Computed values

Mn at the Σ3 (112)[1-10] symmetric tilt grain boundary (coherent twin) in bcc Mo (substituting for Mo, 1.37 solute atoms per nm²) was studied in PBEsol (remark: the functionals differ on the solute's moment), where its Mn dopant magnetic moment equals 2.32 Bohr magnetons. Mn substituting for Al at the Σ5 (310)[001] symmetric tilt grain boundary in CsCl-type RuAl (1.18 solute atoms per nm²) was studied in LDA, where its Mn dopant magnetic moment equals 3.00 Bohr magnetons. Within LDA, Mn at the Σ9 (114)[1-10] symmetric tilt grain boundary in fcc Cu (substituting for Cu, 3.69 solute atoms per nm²) (remark: a lower structure may exist) is found to have a Mn dopant magnetic moment of 3.36 Bohr magnetons. Mn at a (11-23)[1-100] STGB in hcp Ru (substituting for Ru, 1.21 solute atoms per nm²) was studied in PBEsol, where its Mn dopant magnetic moment equals 3.07 Bohr magnetons. Mn solute at the fcc Rh Σ7 (321)[-111] STGB (substituting for Rh, 3.7 solute atoms per nm²) was studied in PBEsol, where its Mn dopant magnetic moment equals 3.10 Bohr magnetons. Mn substituting for Sc at the Σ5 (310)[001] symmetric tilt grain boundary in L12 Al3Sc (1.89 solute atoms per nm²) was studied in PBEsol, where its Mn dopant magnetic moment equals 2.69 Bohr magnetons.